First-principles data

## aqueous cleavage of the Si-O bond of Si(OPO(OH)2)(OSiH3)2-OSiH3 (a cluster model of SiO2) by water (helped by H3PO4), 3 extra explicit H2O, [etchant] = 1 M, associative pathway
PBE0-D3(BJ)/SMD//B3LYP-D4 results
remark: this method missed its lab check; the change with temperature is unreliable
log10 of the pseudo-first-order Eyring rate constant per bond in s⁻¹ at 80 °C and 1 mol/L etchant: 4.6
log10 of the pseudo-first-order Eyring rate constant per bond in s⁻¹ at 160 °C and 1 mol/L etchant: 4.5

## attack of aqueous HF2⁻, accompanied by NH4⁺, that breaks the Ge–Ge bond of the Ge cluster model Ge(GeH3)(OH)2-GeH3, 1 M pre-complexed etchant, +3 explicit H2O, direct reaction, no adduct formed
ωB97M-V/C-PCM//B3LYP-D4 results
remark: this method missed its lab check; the change with temperature is unreliable; ωB97M-V's barriers for Ge and SiGe are far above those from measured etch rates
base-10 logarithm of the per-bond Eyring rate in s⁻¹ at 80 °C and a pre-associated etchant concentration of 1 mol L⁻¹: -7.8

## Ge-N bond breaking by aqueous H3PO4 etchant on surface-oxidized Ge nitride (surface cluster model Ge(OH)3-NHGe(OH)3), 3 extra explicit H2O, [etchant] = 1 M, associative pathway
PBE0-D3(BJ)/SMD//B3LYP-D4 results
remark: this method missed its lab check; the change with temperature is unreliable
log10 of the pseudo-first-order Eyring rate constant per bond in s⁻¹ at 80 °C and 1 mol/L etchant: 9.7
log10 of the pseudo-first-order Eyring rate constant per bond in s⁻¹ at 160 °C and 1 mol/L etchant: 7.9

## the aqueous cleavage of the Si-H bond of Si(GeH3)2F-H (a cluster model of SiGe) by HF, 3 further explicit waters, etchant at 1 mol/L, associative path
LC-ωPBE-D3(BJ)/SMD//B3LYP-D4 results
remark: this method missed its lab check; the change with temperature is unreliable
log10 of the pseudo-first-order Eyring rate constant per bond in s⁻¹ at 80 °C and 1 mol/L etchant: 1.6

## breaking of the silicon-silicon bond in Si(SiH3)F2-SiH3 (a molecular model of silicon) by HF under aqueous conditions, 6 extra explicit H2O, [etchant] = 1 M, associative pathway
ωB97M-V/C-PCM//B3LYP-D4 results
remark: this method missed its lab check; the change with temperature is unreliable; B3LYP-D4 and ωB97M-V disagree, so the saddle may be misplaced
log10 of the pseudo-first-order Eyring rate constant per bond in s⁻¹ at 80 °C and 1 mol/L etchant: -1.7

## acid-mediated hydrolysis of the silicon–chlorine bond by aqueous H3O⁺ on a halogen-etched silicon surface modeled as a Si(SiH3)3–Cl cluster, 3 extra explicit H2O, [etchant] = 1 M, associative pathway
r2SCAN-D4/SMD//B3LYP-D4 results
remark: this method missed its lab check; the change with temperature is unreliable; probably too high, as the hydronium must stay beside the bond
log10 of the pseudo-first-order Eyring rate constant per bond in s⁻¹ at 80 °C and 1 mol/L etchant: 0.0
log10 of the pseudo-first-order Eyring rate constant per bond in s⁻¹ at 160 °C and 1 mol/L etchant: 0.4

## cleavage of the Si–O bond in the Ga silicate model cluster Si(OH)3-OGa(OH)2(H2O) by aqueous OH⁻, 3 extra explicit H2O, [etchant] = 1 M, associative pathway
PBE0-D3(BJ)/SMD//B3LYP-D4 results
remark: this method missed its lab check; the change with temperature is unreliable; the metal has fewer neighbors than in many solids, so may react far more easily than its film; the metal may hold too few waters; forms with a further bridge, which can be much lower, were left out
log10 of the pseudo-first-order Eyring rate constant per bond in s⁻¹ at 80 °C and 1 mol/L etchant: -2.5

## Si-Si oxidation step for SiGeSn in aqueous H2O2 (cluster model: Si(SiH3)(SnH3)(OH)-SiH3), etchant conc. 1 M, single-step oxidation, 3 added explicit H₂O
ωB97M-V/C-PCM//B3LYP-D4 results
remark: this method missed its lab check; the change with temperature is unreliable; a lower path may exist; probably too high, as this functional overestimates saddles with a long O-O bond
log10 of the pseudo-first-order Eyring rate constant per bond in s⁻¹ at 80 °C and 1 mol/L etchant: -10.0

## Ge-Ge bond oxidation by aqueous H2O2 in wet etching of germanium (modeled as a GeH2(OH)-GeH3 cluster), 3 more waters included explicitly, 1 mol dm⁻³ etchant, oxidation proceeds stepwise
ωB97M-V/C-PCM//B3LYP-D4 results
remark: this method missed its lab check; the change with temperature is unreliable; ωB97M-V's barriers for Ge and SiGe are far above those from measured etch rates
log10 of the pseudo-first-order Eyring rate constant per bond in s⁻¹ at 80 °C and 1 mol/L etchant: -11.0

## Si-N bond breaking by OH⁻(aq) in SiCN modeled as a Si(NH2)3-NHCH3 cluster, 3 extra explicit H2O, [etchant] = 1 M, associative pathway
ωB97M-V/C-PCM//B3LYP-D4 results
remark: this method missed its lab check; the change with temperature is unreliable; ωB97M-V's Si-N barriers are far below those from measured etch rates
log10 of the pseudo-first-order Eyring rate constant per bond in s⁻¹ at 80 °C and 1 mol/L etchant: -0.8

## aqueous cleavage of the Si-O bond of C6H18O3Si3 (SMILES C[Si]1(C)O[Si](C)(C)[O:2][Si:1](C)(C)O1, between its mapped atoms) by acid hydrolysis with H3O⁺, 3 extra explicit H2O, [etchant] = 1 M, associative pathway
r2SCAN-D4/SMD//B3LYP-D4 results
remark: this method missed its lab check; the change with temperature is unreliable; probably too high, as the hydronium must stay beside the bond
log10 of the pseudo-first-order Eyring rate constant per bond in s⁻¹ at 80 °C and 1 mol/L etchant: -2.9
log10 of the pseudo-first-order Eyring rate constant per bond in s⁻¹ at 160 °C and 1 mol/L etchant: -1.7

## aqueous-phase scission of the silicon–germanium bond in Si(GeH3)(OH)2-GeH3 (a molecular model for SiGe) by H3PO4, 3 extra explicit H2O, [etchant] = 1 M, associative pathway
PBE0-D3(BJ)/SMD//B3LYP-D4 results
remark: this method missed its lab check; the change with temperature is unreliable; ωB97M-V's barriers for Ge and SiGe are far above those from measured etch rates
log10 of the pseudo-first-order Eyring rate constant per bond in s⁻¹ at 80 °C and 1 mol/L etchant: 0.0
log10 of the pseudo-first-order Eyring rate constant per bond in s⁻¹ at 160 °C and 1 mol/L etchant: 0.2

## Zn(OH)(H2O)2-OZn(OH)(H2O)2 + H2PO4⁻ reaction in water (Zn-O cleavage, cluster model of In, Ga, Zn or Sn oxide, e.g. IGZO, ITO), extra explicit waters: 3, etchant: 1 M, path: new group binds to the metal first
PBE0-D3(BJ)/SMD//B3LYP-D4 results
remark: this method missed its lab check; the change with temperature is unreliable; the metal has fewer neighbors than in many solids, so may react far more easily than its film; the metal may hold too few waters; ωB97M-V's barriers on metals are below measured ones; forms with a further bridge, which can be much lower, were left out
log10 of the pseudo-first-order Eyring rate constant per bond in s⁻¹ at 80 °C and 1 mol/L etchant: 8.9
log10 of the pseudo-first-order Eyring rate constant per bond in s⁻¹ at 160 °C and 1 mol/L etchant: 9.8

## aqueous-phase scission of the silicon–tin bond in Si(OH)3-SnH3 (a molecular model for SiGeSn) by HF, 3 extra explicit H2O, [etchant] = 1 M, associative pathway
r2SCAN-D4/SMD//B3LYP-D4 results
remark: this method missed its lab check; the change with temperature is unreliable
log10 of the pseudo-first-order Eyring rate constant per bond in s⁻¹ at 80 °C and 1 mol/L etchant: 4.1

## reaction in which OH⁻, accompanied by N(CH3)4⁺, splits the Si–N bond of the silicon nitride model fragment Si(OH)3-NH2 in an aqueous medium, 3 additional explicit water molecules, 1 M preassociated etchant, associative pathway
PBE0-D3(BJ)/SMD//B3LYP-D4 results
remark: this method missed its lab check; the change with temperature is unreliable; ωB97M-V's Si-N barriers are far below those from measured etch rates
base-10 logarithm of the per-bond Eyring rate in s⁻¹ at 80 °C and a pre-associated etchant concentration of 1 mol L⁻¹: 4.7

## rupture of the Si–N linkage upon OH⁻ attack on Si(OH)3–NHSi(OH)3 (a molecular model of silicon nitride) in aqueous media, 3 extra explicit H2O, [etchant] = 1 M, associative pathway
ωB97M-V/C-PCM//B3LYP-D4 results
remark: this method missed its lab check; the change with temperature is unreliable; ωB97M-V's Si-N barriers are far below those from measured etch rates
log10 of the pseudo-first-order Eyring rate constant per bond in s⁻¹ at 80 °C and 1 mol/L etchant: 5.6

## aqueous cleavage of the Si-O bond of Si(CH3)2(OSi(CH3)3)-OSi(CH3)3 by OH⁻, 3 extra explicit H2O, [etchant] = 1 M, associative pathway
LC-ωPBE-D3(BJ)/SMD//B3LYP-D4 results
remark: this method missed its lab check; the change with temperature is unreliable
log10 of the pseudo-first-order Eyring rate constant per bond in s⁻¹ at 80 °C and 1 mol/L etchant: -4.1

## aqueous Si(OSiH3)3–F + H2O reaction (Si–F cleavage assisted by HF, cluster model of fluorinated SiO2), 3 extra explicit H2O, [etchant] = 1 M, associative pathway
DLPNO-CCSD(T)/CBS//B3LYP-D4 plus ωB97M-V/SMD solvation results
remark: this method missed its lab check; the change with temperature is unreliable
log10 of the pseudo-first-order Eyring rate constant per bond in s⁻¹ at 80 °C and 1 mol/L etchant: -3.6

## the aqueous oxidation of the Si-Si bond of Si(SiH3)(OH)2-SiH3 (a cluster model of silicon) by H2O2 with NH3, 3 further explicit waters, etchant at 1 mol/L, its parts already together, multistep oxidation
r2SCAN-D4/SMD//B3LYP-D4 results
remark: this method missed its lab check; the change with temperature is unreliable
base-10 logarithm of the per-bond Eyring rate in s⁻¹ at 80 °C and a pre-associated etchant concentration of 1 mol L⁻¹: 4.2

## the aqueous oxidation of the Si-H bond of Si(SiH3)(OH)2-H (a cluster model of silicon) by peracetic acid, 3 further explicit waters, etchant at 1 mol/L, multistep oxidation
PBE0-D3(BJ)/SMD//B3LYP-D4 results
remark: this method missed its lab check; the change with temperature is unreliable
log10 of the pseudo-first-order Eyring rate constant per bond in s⁻¹ at 80 °C and 1 mol/L etchant: -1.2

## aqueous etch step in which H2O breaks the Si-O bond of SiH3-OSiH3 (a cluster representing HSQ), +3 explicit H2O, pure H2O, associative
LC-ωPBE-D3(BJ)/SMD//B3LYP-D4 results
remark: this method missed its lab check; the change with temperature is unreliable
common logarithm of the transition-state theory (TST) rate per bond per second in pure water at 80 °C: -0.9
common logarithm of the transition-state theory (TST) rate per bond per second in pure water at 160 °C: 0.0

## aqueous-phase scission of the silicon–oxygen bond in Si(OSiH3)2(OH)-OSiH3 (a molecular model for SiO2) by H2SO4, 3 additional explicit water molecules, 1 M preassociated etchant, associative pathway
PBE0-D3(BJ)/SMD//B3LYP-D4 results
remark: this method missed its lab check; the change with temperature is unreliable
base-10 logarithm of the per-bond Eyring rate in s⁻¹ at 80 °C and a pre-associated etchant concentration of 1 mol L⁻¹: 0.5
base-10 logarithm of the per-bond Eyring rate in s⁻¹ at 160 °C and a pre-associated etchant concentration of 1 mol L⁻¹: 0.8

## aqueous-phase scission of the indium–phosphorus bond in In(OH)2(H2O)-PH2 (a molecular model for InP) by H2SO4, 3 more waters included explicitly, 1 mol dm⁻³ etchant with its components already associated, metal first takes up the new ligand
PBE0-D3(BJ)/SMD//B3LYP-D4 results
remark: this method missed its lab check; the change with temperature is unreliable; the metal has fewer neighbors than in many solids, so may react far more easily than its film; the metal may hold too few waters; ωB97M-V's barriers on metals are below measured ones
base-10 logarithm of the per-bond Eyring rate in s⁻¹ at 80 °C and a pre-associated etchant concentration of 1 mol L⁻¹: 1.4
base-10 logarithm of the per-bond Eyring rate in s⁻¹ at 160 °C and a pre-associated etchant concentration of 1 mol L⁻¹: 3.8

## attack of aqueous OH⁻, accompanied by N(CH3)4⁺, that breaks the Ge–Ge bond of the Ge cluster model Ge(GeH3)(OH)2-GeH3, 3 additional explicit water molecules, 1 M preassociated etchant, associative pathway
PBE0-D3(BJ)/SMD//B3LYP-D4 results
remark: this method missed its lab check; the change with temperature is unreliable; ωB97M-V's barriers for Ge and SiGe are far above those from measured etch rates
base-10 logarithm of the per-bond Eyring rate in s⁻¹ at 80 °C and a pre-associated etchant concentration of 1 mol L⁻¹: 2.2